First-principles data

compound, space group, theory, me* [m_e]
HgSnTe₄Zn₂, No. 82, HSE06, 0.23